Computed values

DFT (r2SCAN) gives Fr₆H₂BrCl₃ (space group Cm, no. 8) a mean nearest-neighbour (NN) distance of chlorine for a coordination number of 6 of 3.569 Å and a mean nearest-neighbour (NN) distance of bromine for a coordination number of 6 of 3.664 Å.
DFT (r2SCAN) gives Cs3Rb3H3Br2Cl (space group Cm) a mean nearest-neighbour (NN) distance of chlorine for a coordination number of 6 of 3.396 Å and a mean nearest-neighbour (NN) distance of bromine for a coordination number of 6 of 3.487 Å.